DFT results

compound; system; method; remark; passivation energy ΔE_pass w.r.t. molecular F2 at E_F − E_VBM = E_g/2 in GaN (< 0 if exothermic) [eV]; passivation reaction energy (negative if exothermic) from 2 HF, releasing H2 (Fermi level at mid-gap of GaN) [eV]
(V_N + 2F) defect near the interface of SiO2 with the GaN(1-100) substrate; within GaN, 0.5 Å from interface no. 1; r2SCAN; "one site in one model; includes a wider rearrangement of the stack; not checked against measurements"; -8.57; -2.94